First-principles data

Compound  Symmetry  Method  Result
orthorhombic Co2IrNb  Cmcm, orthorhombic  r2SCAN  plasma energy ħω_p 3.32 eV; rms Fermi velocity ⟨v_F²⟩^(1/2) 3.32 ×10⁵ m/s; interconnect figure of merit ρλ 16.0 ×10⁻¹⁶ Ω m²; lowest free-carrier plasma energy 2.81 eV; maximum plasma energy ħω_p 3.63 eV; electrical resistivity times electron mean free path (ρ·λ) for transport along the best axis 13.3 ×10⁻¹⁶ Ω m²
rhombohedral Fe13O14  R-3, rhombohedral  r2SCAN+U  saturation magnetic polarisation J_s 0.17 T; spin polarization P at the Fermi energy 100 %
trigonal Au3La4Pt2  P-3m1, trigonal  r2SCAN  La 5d electron count per atom (filled states) 2.2; normalized first moment of the occupied La 5d projected density of states about E_F -2.69 eV; La 4f electron count per atom (filled states) 0.2; normalized first moment of the occupied La 4f projected density of states about E_F -2.46 eV; Pt 5d electron count per atom (filled states) 8.9; normalized first moment of the occupied Pt 5d projected density of states about E_F -3.38 eV
BaNi2Rh  R3m  r2SCAN  largest on-site spin moment (sphere-integrated) 0.61 μ_B
monoclinic HfNbTi  C2/m, monoclinic  r2SCAN  free-carrier plasma energy without interband screening 3.50 eV; minimum Drude plasma frequency over polarization directions 3.17 eV; lowest-energy plasmon 13.24 eV; solar absorptance of an opaque sample 38 %; luminous transmittance T_lum for a 10 nm thin film 21 %; spectral extent of optical hyperbolicity 0.00 eV
trigonal CNSnTi3  P-3m1, trigonal  r2SCAN  avg. Bader vol. (Ti) 9.2 Å³; avg. Bader vol. (Sn) 25.1 Å³; avg. Bader vol. (C) 13.1 Å³; avg. Bader vol. (N) 12.0 Å³
trigonal Fe8HfMo3  P3m1, trigonal  r2SCAN  nearest-neighbour spacing d(Fe–Fe) 2.39 Å; Mo–Fe nearest-neighbor distance 2.73 Å; Hf–Fe nearest-neighbor distance 2.85 Å
IrBrCl6  C2/c  HSE06  magnitude of the largest Ir magnetic moment within atomic spheres 0.90 μ_B; magnitude of the largest Cl magnetic moment within atomic spheres 0.15 μ_B